- NbS<sub>2</sub> (niobium disulfide) (space group Pa-3): rev-vdW-DF2 electronic DOS in a window of about ±0.4 eV centered on the Fermi energy 1.025 states/eV per atom, ΔE (vs. R3m phase) 397.2 meV atom⁻¹
- Fe<sub>5</sub>GaPb<sub>2</sub> (space group I4/mmm): DFT-PBEsol net magnetization 1.47 μB per atom
- KLiTlAs (space group R3m): DFT (LDA) ΔH<sub>f</sub> -0.43 eV/atom
- Pb<sub>2</sub>SSe, 2D sheet, +0.8% biaxial strain in its plane: HSEsol computed smallest direct gap 1.874 eV
- Zn<sub>2</sub>Si<sub>2</sub>PSb<sub>2</sub>As (space group C2), +1.5% biaxial strain in the (001) plane: DFT-PBEsol (remark: doubtful: the gap is so narrow that the bands may be inverted) directional harmonic mean hole mass ⟨1/m<sub>h</sub>*⟩⁻¹ 0.091 m0
- TaTiW<sub>2</sub> (space group Pm-3m): optB86b-vdW (remark: doubtful: it includes the strain energy of another functional's geometry) ΔE relative to the Fm-3m configuration 10.97 meV atom⁻¹
- CuAgBi<sub>2</sub>O<sub>4</sub> (space group P1): DFT-PBEsol cell volume per atom 18.0 A^3/atom
- Pb<sub>2</sub>Y<sub>2</sub>ZnW<sub>2</sub>O<sub>12</sub> (space group R-3), +0.5% biaxial strain in the (0001) plane: DFT-HSE06 computed band gap E<sub>g</sub> 3.75 eV